Computed values

(2×1)-reconstructed Si(100) surface with each dimer capped by one OH and one H and all OH on the same side of the row, band of the C-C stretch of CH3 bonded to C (mixed with the rock of CH3 bonded to C; the higher in wavenumber of 2 such; 2 modes per cell) at the reacting site after the step O-H* + Hf(NEtMe)4 → O-Hf(NEtMe)3* + HNEtMe, A_cell = 1.2 nm² / rev-vdW-DF2 (remark: the product may have lower forms) / mean length of the stretching bonds 1.530 Å
hydroxylated (101) face of α-cristobalite SiO2 with 4.9 OH nm⁻² present as single silanols, band of the antisymmetric Mo-Cl stretch of Cl bonded to Mo (the higher in wavenumber of 2 such; one mode per cell) at the reacting site before the step O-MoCl4* + AlMe3 → O-MoMeCl3* + AlMe2Cl (earlier: MoCl5 binds at O-H and loses Cl as HCl), A_cell = 1.6 nm² / rev-vdW-DF2 / mean length of the stretching bonds 2.254 Å
β-Si3N4(0001) with NH2 and NH coverages of 6.0 and 6.0 nm⁻², band of the C-C stretch of CH3 bonded to C (mixed with the antisymmetric Si-N stretch of NH bonded to two Si; the higher in wavenumber of 2 such; one mode per cell) at the reacting site after the step Ru(dmbd)(CO)3 → Ru(dmbd)(CO)2* + CO (dmbd = 2,3-dimethylbutadiene), A_cell = 1.5 nm² / rev-vdW-DF2 (remark: the product may have lower forms) / mean length of the stretching bonds 1.503 Å
Ru(0001) with hcp-site O at one-quarter-monolayer coverage in a (2×2) arrangement, band of the symmetric C-H stretch of CH3 bonded to Pt (3 modes per cell) at the reacting site after the step Pt(MeCp)Me3 → C9H15Pt* + H* (Pt(MeCp)Me3 dissociates at a C-H bond of the ring's methyl), A_cell = 1.0 nm² / rev-vdW-DF2 (remark: the product may have lower forms) / mean length of the stretching bonds 1.101 Å